DFT-HSE06 gives wurtzite-type ZnO with manganese substituted on 16.7% of the cation sites (unstressed, disorder represented by a single Zn₄₀Mn₈O₄₈ quasirandom cell) (remark: not checked against measurements) an open-circuit LA velocity along c, vL^D of 6.39 km/s. DFT-HSE06 gives (Be, Hf)-codoped w-GaN with Be on 8.33% and Hf on 8.33% of cation sites (unstressed, disorder represented by a single Ga₄₀Be₄Hf₄N₄₈ quasirandom cell) (remark: not checked against measurements) an open-circuit LA velocity along c, vL^D of 7.44 km/s. r2SCAN+rVV10 gives wurtzite-type Zn₀.₆₇Mg₀.₃₃O with beryllium substituted on 4.17% of the cation sites (unstressed, disorder represented by a single Zn₃₀Mg₁₆Be₂O₄₈ quasirandom cell) (remark: not checked against measurements) an open-circuit LA velocity along c, vL^D of 6.97 km/s. DFT-HSE06 predicts that (Li, Ti)-codoped w-GaN with Li on 8.33% and Ti on 16.7% of cation sites (unstressed, disorder represented by a single Ga₃₆Ti₈Li₄N₄₈ quasirandom cell) (remark: not checked against measurements) has an open-circuit LA velocity along c, vL^D of 7.58 km/s.